Simulation summary

At the r2SCAN+rVV10 level, one H2 molecule in non-crystalline SiOₓ of composition x = 1.5 (Si44O66 cell) (single-cell bottleneck in a ring containing 8 silicon and 6 oxygen atoms, center-to-nearest-atom distance 2.05 Å in the pristine glass, closest approach 2.05 Å between H and O, evaluated at the transition state) (remark: the glass is a bond-switching model) shows a highest harmonic frequency of the guest (host atoms fixed) of 4430 cm⁻¹, a 2nd highest guest harmonic frequency in the frozen-host approximation of 730 cm⁻¹, a rigid-host harmonic frequency ω of guest mode 3 (in descending order of frequency) of 570 cm⁻¹, a 4th highest harmonic frequency from the guest-only partial Hessian of 550 cm⁻¹ and a 5th highest harmonic frequency from the guest-only partial Hessian of 330 cm⁻¹. According to PBE0-D3(BJ)/SMD//B3LYP-D4 with 12 explicit outer waters, aqueous complex formation ([Co(H2O)6]^2+ + HPO4^2- = [Co(HPO4)(H2O)5] + H2O) (ligand, in any protonation state: phosphate) (remark: the same calculation in ωB97M-V/SMD missed its lab check; the method's mean absolute error on like measurements is 2.2 log units) has a decadic logarithm of the complexation constant at 25 °C of 6.0. According to rev-vdW-DF2, *CH3N(CH)CHCN(CH3)CH3 → *CH3N(CH)CHCN(CH2)CH3 + *H over Co(0001) (remark: this method missed its lab check) has an activation energy from the adsorbed reactant of 0.80 eV. At the HSE06-D3(BJ)//r2SCAN+rVV10 level, the reaction O-[C3H9Si]* + Si2Cl6 → O-Si(SiCl3)Cl2* + [C3H9Si]Cl at a full inhibitor layer of (dimethylamino)trimethylsilane (bound by SiMe3(NMe2) + H* → SiC3H9* + C2H7N; 0.7 per nm²) on amorphous SiO2 with a methylated surface, used as a model of SiOCH, having 2.8 Si-CH3 and 1.4 OH per square nanometer (surface cell area 1.45 nm²) (remark: not checked against measurements; an unconfirmed saddle; one patch of a glass that a learned potential made; the slab may have a lower form) shows a transition-state energy relative to the separated reactants of 1.89 eV and a reaction barrier from the adsorbed state of 2.57 eV.